MACE-MPA-0+D3(BJ) (machine-learned potential) predicts that the GeSiO4(1 1 0) surface (#109) (8.6 Å film) has a γ_surf of 1.36 J m⁻².